crystal, case, functional, remark, energy of the parent bulk crystal relative to the bulk monoclinic (P21/c) phase [meV per cation]
"free-standing (101)-oriented film of polar orthorhombic HfO₂ (Pmn21, 6 cation layers thick)", "indexed on a 3.4 × 5.1 × 3.8 Å cell, with 1 × (OH⁻ added on the positive face and H⁺ added on the negative face) per 26 Å² cell, faces named by its polarization as cut", PBEsol on r2SCAN+rVV10 geometries, not checked against measurements, 115.1
T-phase (P42/nmc) ZrO₂ (100) film with 8 layers of metal ions and vacuum on both sides, "hkl for a 3.6 × 3.6 × 5.2 Å cell, adsorbate-free, in-plane cell optimized, areas quoted as cleaved", PBEsol on r2SCAN+rVV10 geometries, not checked against measurements, 78.7
"slab model of the orthorhombic Pca21 Hf₀.₅Zr₀.₅O₂ (001) surface (free-standing, 6 cation layers)", "3 OH⁻ attached to the positive polar surface and 3 H⁺ to the negative one per 53 Å², 1×2 in-plane supercell, polar c axis, Hf planes alternating with Zr planes", PBEsol on r2SCAN+rVV10 geometries, not checked against measurements, 55.8